DFT results

At the r²SCAN level, CaAu3Ge (I4mm) shows an interband ε2 (3 eV) of 6.8 and an interband ε2 (5 eV) of 5.8. At the r²SCAN level, Mg2NbB6 (P6/mmm) shows an interband ε2 (3 eV) of 14 and an interband ε2 (5 eV) of 11. At the r²SCAN level, V3Cr2Ni (P4/mmm) shows an interband ε2 (0.5 eV) of 87, an interband ε2 (0.75 eV) of 50, an interband ε2 (1 eV) of 35, an interband ε2 (1.25 eV) of 25, an interband ε2 (1.5 eV) of 25 and an interband ε2 (2 eV) of 26. At the r²SCAN level, Ti5Ru6Ga (Immm) shows an interband ε2 (0.5 eV) of 29, an interband ε2 (0.75 eV) of 18, an interband ε2 (1 eV) of 7.8, an interband ε2 (1.25 eV) of 11, an interband ε2 (1.5 eV) of 28 and an interband ε2 (2 eV) of 32. At the r²SCAN level, ScNi6Si6 (P6/mmm) shows an interband ε2 (0.5 eV) of 78, an interband ε2 (0.75 eV) of 50, an interband ε2 (1 eV) of 19, an interband ε2 (1.25 eV) of 18, an interband ε2 (1.5 eV) of 18 and an interband ε2 (2 eV) of 21. According to r²SCAN, SrPdGaSn (R3m) has an interband ε2 (0.5 eV) of 25, an interband ε2 (0.75 eV) of 18, an interband ε2 (1 eV) of 17, an interband ε2 (1.25 eV) of 18, an interband ε2 (1.5 eV) of 22 and an interband ε2 (2 eV) of 9.9. At the r²SCAN level, Ti5Sn3 (P63/mcm) shows an interband ε2 (3 eV) of 11 and an interband ε2 (5 eV) of 9.8. According to r²SCAN, Y3Cu2Au (P4/mmm) has an interband ε2 (3 eV) of 6.5 and an interband ε2 (5 eV) of 7.9.